Computed values

Compound  System  Method  Remark  ¹⁷O quadrupolar coupling constant C_Q [MHz]
non-crystalline InGaZnO4  O atom (bonded to 1 Ga and 3 Zn; 2.44 Å from the defect) at an O vacancy holding one H (charge -1; as H on metal; the missing O was bonded to 3 In and 1 Zn; nearest metals Zn at 1.5 Å, Zn at 1.7 Å, Zn at 1.8 Å, Zn at 2.4 Å and Zn at 3.2 Å)  HSE06 on r2SCAN geometries  such values missed their lab check; a learned potential made the glass; metals trap two of the electrons, and in HSE06 such forms are almost never as stable as charge +1; includes a lasting rearrangement of the glass  3.40